Calculated properties

rhombohedral BiIn<sub>2</sub>GaO<sub>6</sub> (R3, No. 146)
functional: MACE-MPA-0+D3(BJ) (machine-learned potential)
heat of formation: -1.73 eV per atom

hexagonal ZrZnP (P-62m, No. 189), uniaxial [0001] strain of +2.4%
functional: SCAN
density of states within about 0.2 eV of the Fermi energy: 0.515 states/eV per atom